{"formula": "2H-MoSe2 (P63/mmc) with Ta on 2% of the Mo sites (3.2×10²⁰ cm⁻³)", "case": "bulk layered crystal, periodic array of neutral dopants, at the undoped r2SCAN+rVV10 lattice, no spin-orbit coupling", "xc": "r2SCAN on r2SCAN+rVV10 geometries", "remark": "the same calculation in HSE06 missed its lab check", "c-axis optical effective mass of the pure host with the Fermi level rigidly shifted to give the same hole density [m_0]": 1.24, "optical (conductivity) effective mass of holes normal to the c axis (undoped host, RBA, same carrier density) [m_0]": 0.864}
{"formula": "heavily doped InGaZnO₄ (R3m) in which 3.1×10²¹ hafnium atoms per cm³ replace 25% of the gallium atoms", "case": "crystal with Ga and Zn in separate layers, periodic array of neutral dopants, at the undoped r2SCAN lattice, no spin-orbit coupling", "xc": "DFT-r2SCAN", "remark": "the same calculation in HSE06 missed its lab check", "optical effective mass along the c axis (undoped host, rigid bands, same electron concentration) [m_0]": 1.01, "Drude effective mass transverse to the c axis of the dopant-free host with the same number of electrons in rigid bands [m_0]": 0.561}
{"formula": "R3m-structured InGaZnO₄ with 7.7×10²⁰ Ti atoms per cubic centimeter in place of 6.25% of its Ga atoms", "case": "crystal with Ga and Zn in separate layers, periodic array of neutral dopants, at the undoped r2SCAN lattice, no spin-orbit coupling", "xc": "DFT-r2SCAN", "remark": "the same calculation in HSE06 missed its lab check", "optical effective mass along the c axis (undoped host, rigid bands, same electron concentration) [m_0]": 0.395, "Drude effective mass transverse to the c axis of the dopant-free host with the same number of electrons in rigid bands [m_0]": 0.389}
{"formula": "Si₃Ge in the P-4m2 structure with 1.56% substitution of Ge by As (1.9×10²⁰ cm⁻³)", "case": "ordered alloy, periodic array of neutral dopants, at the undoped r2SCAN lattice, no spin-orbit coupling", "xc": "TASK on r2SCAN geometries", "remark": "the same calculation in HSE06 missed its lab check", "optical effective mass along the c axis (undoped host, rigid bands, same electron concentration) [m_0]": 0.290, "Drude effective mass transverse to the c axis of the dopant-free host with the same number of electrons in rigid bands [m_0]": 0.611}
{"formula": "2H-stacked MoS₂ (P63/mmc) in which tantalum substitutes for 4.17% of the molybdenum atoms (impurity density 7.7×10²⁰ cm⁻³)", "case": "bulk layered crystal, periodic array of neutral dopants, at the undoped r2SCAN+rVV10 lattice, no spin-orbit coupling", "xc": "r2SCAN on r2SCAN+rVV10 geometries", "remark": "the same calculation in HSE06 missed its lab check", "c-axis optical effective mass of the pure host with the Fermi level rigidly shifted to give the same hole density [m_0]": 1.07, "optical (conductivity) effective mass of holes normal to the c axis (undoped host, RBA, same carrier density) [m_0]": 0.781}
{"formula": "InGaZnO4 (R3m) with Nb on 11.1% of the Ga sites (1.4×10²¹ cm⁻³)", "case": "crystal with Ga and Zn in separate layers, periodic array of neutral dopants, at the undoped r2SCAN lattice, site symmetry m, no spin-orbit coupling", "xc": "TASK on r2SCAN geometries", "remark": "the same calculation in HSE06 missed its lab check; another form is close in energy, and other methods may prefer it", "optical effective mass along the c axis (undoped host, rigid bands, same electron concentration) [m_0]": 0.557, "Drude effective mass transverse to the c axis of the dopant-free host with the same number of electrons in rigid bands [m_0]": 0.444}
{"formula": "heavily doped InGaZnO₄ (R3m) in which 1.4×10²¹ zirconium atoms per cm³ replace 11.1% of the gallium atoms", "case": "crystal with Ga and Zn in separate layers, periodic array of neutral dopants, at the undoped r2SCAN lattice, no spin-orbit coupling", "xc": "DFT-r2SCAN", "remark": "the same calculation in HSE06 missed its lab check", "optical effective mass along the c axis (undoped host, rigid bands, same electron concentration) [m_0]": 0.519, "Drude effective mass transverse to the c axis of the dopant-free host with the same number of electrons in rigid bands [m_0]": 0.444}
{"formula": "InGaZnO4 (R3m) with Ge on 25% of the In sites (3.1×10²¹ cm⁻³)", "case": "crystal with Ga and Zn in separate layers, periodic array of neutral dopants, at the undoped r2SCAN lattice, no spin-orbit coupling", "xc": "HSE06 on r2SCAN geometries", "remark": "this method missed its lab check", "optical effective mass along the c axis (undoped host, rigid bands, same electron concentration) [m_0]": 1.05, "Drude effective mass transverse to the c axis of the dopant-free host with the same number of electrons in rigid bands [m_0]": 0.532}
{"formula": "Sb-doped SnO₂ (P42/mnm, 4.17% of Sn sites substituted, 1.1×10²¹ cm⁻³)", "case": "periodic array of neutral dopants, at the undoped r2SCAN lattice, no spin-orbit coupling", "xc": "TASK on r2SCAN geometries", "remark": "the same calculation in HSE06 missed its lab check", "optical effective mass along the c axis (undoped host, rigid bands, same electron concentration) [m_0]": 0.366, "Drude effective mass transverse to the c axis of the dopant-free host with the same number of electrons in rigid bands [m_0]": 0.442}
{"formula": "2H-stacked WS₂ (P63/mmc) in which arsenic substitutes for 1.56% of the sulfur atoms (impurity density 5.7×10²⁰ cm⁻³)", "case": "bulk layered crystal, periodic array of neutral dopants, at the undoped r2SCAN+rVV10 lattice, no spin-orbit coupling", "xc": "LAK on r2SCAN+rVV10 geometries", "remark": "the same calculation in HSE06 missed its lab check", "c-axis optical effective mass of the pure host with the Fermi level rigidly shifted to give the same hole density [m_0]": 0.882, "optical (conductivity) effective mass of holes normal to the c axis (undoped host, RBA, same carrier density) [m_0]": 0.690}
{"formula": "GaN (P63mc) with Se on 1.39% of the N sites (6.1×10²⁰ cm⁻³)", "case": "periodic array of neutral dopants, at the undoped r2SCAN lattice, no spin-orbit coupling", "xc": "LAK on r2SCAN geometries", "remark": "the same calculation in HSE06 missed its lab check", "optical effective mass along the c axis (undoped host, rigid bands, same electron concentration) [m_0]": 0.346, "Drude effective mass transverse to the c axis of the dopant-free host with the same number of electrons in rigid bands [m_0]": 0.388}
{"formula": "2H-WSe2 (P63/mmc) with Ta on 12.5% of the W sites (2.0×10²¹ cm⁻³)", "case": "bulk layered crystal, periodic array of neutral dopants, at the undoped r2SCAN+rVV10 lattice, no spin-orbit coupling", "xc": "r2SCAN on r2SCAN+rVV10 geometries", "remark": "the same calculation in HSE06 missed its lab check", "c-axis optical effective mass of the pure host with the Fermi level rigidly shifted to give the same hole density [m_0]": 1.45, "optical (conductivity) effective mass of holes normal to the c axis (undoped host, RBA, same carrier density) [m_0]": 0.760}
{"formula": "Si₃Ge in the P-4m2 structure with 0.694% substitution of Si by B (2.5×10²⁰ cm⁻³)", "case": "ordered alloy, periodic array of neutral dopants, site beside 4 Si, at the undoped r2SCAN lattice, site symmetry -42m, no spin-orbit coupling", "xc": "DFT-r2SCAN", "remark": "the same calculation in HSE06 missed its lab check; another form is close in energy, and other methods may prefer it", "c-axis optical effective mass of the pure host with the Fermi level rigidly shifted to give the same hole density [m_0]": 0.314, "optical (conductivity) effective mass of holes normal to the c axis (undoped host, RBA, same carrier density) [m_0]": 0.319}
{"formula": "SnO2 (P42/mnm) with Mo on 4.17% of the Sn sites (1.1×10²¹ cm⁻³)", "case": "periodic array of neutral dopants, at the undoped r2SCAN lattice, no spin-orbit coupling", "xc": "DFT-r2SCAN", "remark": "the same calculation in HSE06 missed its lab check; dopant states pin the Fermi level, so the carrier count is an estimate", "optical effective mass along the c axis (undoped host, rigid bands, same electron concentration) [m_0]": 0.227, "Drude effective mass transverse to the c axis of the dopant-free host with the same number of electrons in rigid bands [m_0]": 0.274}
{"formula": "2H-phase WSe₂ (P63/mmc) with 6.25% substitution of P for Se (dopant density 2.0×10²¹ cm⁻³)", "case": "bulk layered crystal, periodic array of neutral dopants, at the undoped r2SCAN+rVV10 lattice, no spin-orbit coupling", "xc": "r2SCAN on r2SCAN+rVV10 geometries", "remark": "the same calculation in HSE06 missed its lab check", "c-axis optical effective mass of the pure host with the Fermi level rigidly shifted to give the same hole density [m_0]": 1.45, "optical (conductivity) effective mass of holes normal to the c axis (undoped host, RBA, same carrier density) [m_0]": 0.760}
{"formula": "R3m-structured InGaZnO₄ with 7.7×10²⁰ Lu atoms per cubic centimeter in place of 6.25% of its Zn atoms", "case": "crystal with Ga and Zn in separate layers, periodic array of neutral dopants, at the undoped r2SCAN lattice, no spin-orbit coupling", "xc": "DFT-r2SCAN", "remark": "the same calculation in HSE06 missed its lab check", "optical effective mass along the c axis (undoped host, rigid bands, same electron concentration) [m_0]": 0.395, "Drude effective mass transverse to the c axis of the dopant-free host with the same number of electrons in rigid bands [m_0]": 0.389}
{"formula": "R3m-structured InGaZnO₄ with 4.9×10²⁰ Ti atoms per cubic centimeter in place of 4% of its Ga atoms", "case": "crystal with Ga and Zn in separate layers, periodic array of neutral dopants, at the undoped r2SCAN lattice, no spin-orbit coupling", "xc": "DFT-r2SCAN", "remark": "the same calculation in HSE06 missed its lab check", "optical effective mass along the c axis (undoped host, rigid bands, same electron concentration) [m_0]": 0.355, "Drude effective mass transverse to the c axis of the dopant-free host with the same number of electrons in rigid bands [m_0]": 0.354}
{"formula": "ZnO (P63mc) with In on 2.08% of the Zn sites (8.8×10²⁰ cm⁻³)", "case": "periodic array of neutral dopants, at the undoped r2SCAN lattice, no spin-orbit coupling", "xc": "LAK on r2SCAN geometries", "remark": "the same calculation in HSE06 missed its lab check", "optical effective mass along the c axis (undoped host, rigid bands, same electron concentration) [m_0]": 0.427, "Drude effective mass transverse to the c axis of the dopant-free host with the same number of electrons in rigid bands [m_0]": 0.443}
{"formula": "heavily doped InGaZnO₄ (R3m) in which 1.4×10²¹ tantalum atoms per cm³ replace 11.1% of the gallium atoms", "case": "crystal with Ga and Zn in separate layers, periodic array of neutral dopants, at the undoped r2SCAN lattice, no spin-orbit coupling", "xc": "HSE06 on r2SCAN geometries", "remark": "this method missed its lab check", "optical effective mass along the c axis (undoped host, rigid bands, same electron concentration) [m_0]": 1.05, "Drude effective mass transverse to the c axis of the dopant-free host with the same number of electrons in rigid bands [m_0]": 0.514}
{"formula": "Si₃Ge in the P-4m2 structure with 6.25% substitution of Ge by B (7.5×10²⁰ cm⁻³)", "case": "ordered alloy, periodic array of neutral dopants, at the undoped r2SCAN lattice, no spin-orbit coupling", "xc": "HSE06 on r2SCAN geometries", "remark": "this method missed its lab check", "c-axis optical effective mass of the pure host with the Fermi level rigidly shifted to give the same hole density [m_0]": 0.347, "optical (conductivity) effective mass of holes normal to the c axis (undoped host, RBA, same carrier density) [m_0]": 0.349}
{"formula": "heavily doped InGaZnO₄ (R3m) in which 1.4×10²¹ tin atoms per cm³ replace 11.1% of the indium atoms", "case": "crystal with Ga and Zn in separate layers, periodic array of neutral dopants, at the undoped r2SCAN lattice, no spin-orbit coupling", "xc": "TASK on r2SCAN geometries", "remark": "the same calculation in HSE06 missed its lab check", "optical effective mass along the c axis (undoped host, rigid bands, same electron concentration) [m_0]": 0.557, "Drude effective mass transverse to the c axis of the dopant-free host with the same number of electrons in rigid bands [m_0]": 0.444}
{"formula": "heavily doped InGaZnO₄ (R3m) in which 3.1×10²¹ zirconium atoms per cm³ replace 25% of the gallium atoms", "case": "crystal with Ga and Zn in separate layers, periodic array of neutral dopants, at the undoped r2SCAN lattice, no spin-orbit coupling", "xc": "HSE06 on r2SCAN geometries", "remark": "this method missed its lab check", "optical effective mass along the c axis (undoped host, rigid bands, same electron concentration) [m_0]": 1.05, "Drude effective mass transverse to the c axis of the dopant-free host with the same number of electrons in rigid bands [m_0]": 0.532}
{"formula": "2H-phase MoS₂ (P63/mmc) with 6.25% substitution of As for S (dopant density 2.3×10²¹ cm⁻³)", "case": "bulk layered crystal, periodic array of neutral dopants, at the undoped r2SCAN+rVV10 lattice, no spin-orbit coupling", "xc": "HSE06 on r2SCAN+rVV10 geometries", "remark": "this method missed its lab check", "c-axis optical effective mass of the pure host with the Fermi level rigidly shifted to give the same hole density [m_0]": 1.16, "optical (conductivity) effective mass of holes normal to the c axis (undoped host, RBA, same carrier density) [m_0]": 0.786}
{"formula": "Ta-doped SnO₂ (P42/mnm, 6.25% of Sn sites substituted, 1.7×10²¹ cm⁻³)", "case": "periodic array of neutral dopants, at the undoped r2SCAN lattice, no spin-orbit coupling", "xc": "DFT-r2SCAN", "remark": "the same calculation in HSE06 missed its lab check", "optical effective mass along the c axis (undoped host, rigid bands, same electron concentration) [m_0]": 0.399, "Drude effective mass transverse to the c axis of the dopant-free host with the same number of electrons in rigid bands [m_0]": 0.489}